monoclinic hafnium(IV) oxide, Hg_Hf center, total magnetic moment 1 μB for q = -3 and 0 μB for q = -4, metastable configuration at q = -4
functional: r²SCAN
remark: one charge is never the lowest (negative U); one vibration describes it poorly; the host also self-traps holes; such values missed their lab check
luminescence band width at 0 K for capture of a hole by the defect with charge -4: 0.43 eV

beta-trisilicon tetranitride (P6_3/m, no. 176), Si_i center, net spin moment: 1 μB for charge +1, 0 μB for charge 0
functional: HISS
remark: the spin is unsure; such values missed their lab check
PL FWHM (0 K, electron capture, initial charge +1): 0.41 eV
luminescence band width at 0 K for capture of a hole by the defect with charge 0: 0.51 eV

elemental silicon (Si), V_Si center, net spin moment: 0 μB for charge +2, 1 μB for charge +1
functional: HSE06
remark: may be wrong, to judge by measurements; such values missed their lab check
PL FWHM (0 K, electron capture, initial charge +2): 0.10 eV

4H-carborundum (P6_3mc, no. 186), V_C–V_C complex, C_h–C_k site pair, M(q = +2) = 0 μ_B, M(q = +1) = 1 μ_B
functional: DD-r²SCAN
remark: such values missed their lab check
PL FWHM (0 K, electron capture, initial charge +2): 0.40 eV
luminescence band width at 0 K for capture of a hole by the defect with charge +1: 0.39 eV